r2SCAN+rVV10 gives Pd2PtBi4 [C2/m] an EFG V$_{zz}$ (Pt) of -6.87 ×10²¹ V/m² and a η of the EFG at Pt of 0.56. r2SCAN predicts that Sr$_5$TaN$_4$F$_2$ [Amm2] has a first-neighbor distance r(Ta–N) of 1.96 Å, a first-neighbor distance r(Sr–N) of 2.44 Å and a first-neighbor distance r(Sr–F) of 2.53 Å. HSE06 predicts that the H$_{\mathrm{i}}$-Al$_{\mathrm{Ge}}$ complex in quartz-type GeO$_2$ has an E$_{bind}$ for Fermi level at the host's own trapped hole's level (> 0 is attractive) of -0.05 eV and an E$_{bind}$ for E$_F$ = E$_v$ + E$_g$/2 (> 0 is attractive) of 1.28 eV. HSE06 gives Li3Pu3TaS8 [R-3m] a computed smallest valence-to-conduction band separation at the same k-point of 0.85 eV.